Formula & Symmetry & Theory & Remark & Computed band gap [eV] \\
\hline
monoclinic NdSBr & P2$_{1}$/c & GW (G0W0 from r2SCAN) & 4f levels left out & 4.23 \\
Y3Co2 & Pnnm & DFT-r2SCAN & - & 0.00 \\
Tb2TeSe2 & Immm & DFT-HSE06 & 4f levels left out & 2.04 \\
triclinic BaSrLaWO$_{6}$ & P$\bar{1}$ & DFT-HSE06 & - & 1.12 \\
cubic Pb$_{4}$Os$_{6}$O$_{19}$ & I23 & DFT-HSE06 & - & 0.99 \\
rhombohedral Rb$_{2}$KAu$_{3}$As$_{2}$ & R$\bar{3}$m & DFT-HSE06 & - & 1.67 \\
triclinic LaAg(SO$_{4}$)$_{2}$ & P$\bar{1}$ & GW (G0W0 from r2SCAN) & - & 7.26 \\
monoclinic Pu(SeO$_{3}$)$_{2}$ & P2$_{1}$/c & r2SCAN+U & - & 1.65 \\
Fe8RuS8 & Fm-3m & DFT-r2SCAN & - & 0.00 \\
rhombohedral Sr$_{2}$Am(PO$_{4}$)$_{2}$ & R$\bar{3}$m & DFT-r2SCAN & - & 0.78 \\
orthorhombic Sc$_{2}$ZrOs$_{3}$Si$_{3}$ & Amm2 & DFT-r2SCAN & - & 0.00 \\
monoclinic Na$_{3}$Mn$_{2}$ThSe$_{6}$ & C2/m & DFT-HSE06 & - & 0.00 \\
FeRh4Zn2Ge & P4/mmm & DFT-HSE06 & - & 0.00 \\
Co4(C2O4)(PO4)2·2H2O & P21/c & DFT-HSE06 & - & 4.26 \\
C2H12N6O6S2Zn & Fdd2 & r2SCAN+rVV10 & - & 5.17 \\
MnSbS2 & R-3m & DFT-r2SCAN & - & 0.00 \\
trigonal KPbNiF$_{6}$ & P312 & DFT-HSE06 & - & 1.17 \\
orthorhombic K$_{2}$NaScAs$_{2}$ & Ibam & DFT-HSE06 & - & 1.91 \\
tetragonal Ce$_{2}$CrRhP$_{2}$O$_{2}$ & P$\bar{4}$m2 & DFT-HSE06 & - & 0.00 \\
triclinic C$_{15}$H$_{12}$N$_{4}$OS & P$\bar{1}$ & DFT-HSE06 & - & 3.56 \\
Ba2Ca(VO)2(PO4)4 & Pc & DFT-HSE06 & - & 3.29 \\
monoclinic NaSrPS$_{4}$ & P2$_{1}$/m & DFT-HSE06 & - & 3.45 \\
monoclinic BaCo(SeO$_{3}$)$_{2}$ & C2/c & DFT-HSE06 & - & 4.14 \\
cubic Ni$_{5}$PdS$_{8}$ & F$\bar{4}$3m & DFT-HSE06 & - & 0.00 \\